compound & space group & case & theory & remark & result \\
\hline
FeP4 & C2221 & - & BLYP & doubtful & directionally averaged hole effective mass (harmonic mean) 0.783 m_0 \\
GeSiO$_{4}$ & No. 65 & using the SnSiO$_{4}$ cell parameters & MACE-MPA-0 (machine-learned potential) & - & shear modulus (VRH average) 103.0 GPa; Hill Young's modulus E$_{H}$ 231.8 GPa; ν$_{VRH}$ 0.125; longitudinal sound speed in the polycrystalline material 7.339 km s⁻¹; v$_{t}$ (polycrystal) 4.803 km s⁻¹; elastic-constant Debye temperature T$_{D}$ 722.2 K \\
Ta$_{2}$Na$_{2}$Se$_{3}$S & No. 156 & - & PBEsol & doubtful & direction-averaged optical dielectric constant 11.73; directionally averaged long-wavelength refractive index 3.425 \\
Ta$_{5}$CN$_{4}$ & No. 166 & pressure: 4.5 GPa & r2SCAN & - & length of lattice vector a 3.115 Å; lattice constant c 37.94 Å; mass per unit volume 15.20 g/cc; avg. NN distance r$_{NN}$ 2.178 Å; minimum first-shell coordination distance d$_{min}$ of Ta 2.157 Å; longest Ta–X distance (X = first-shell neighbor) 2.270 Å \\